Calculated properties

Task: estimate the HSE06 hybrid DFT result for interstitial nitrogen in cubic indium sesquioxide (charge +2, spin 1/2, about C1 symmetry, nucleus: In with 6 O at 2.09 to 2.27 Å, 2.6 Å from the atom with the most spin) (remark: the isotropic part lacks core polarization).
Answer: A_iso(¹¹⁵In) 87.1 MHz and axial component of the ¹¹⁵In hyperfine tensor, (A∥ − a_iso)/2 3.28 MHz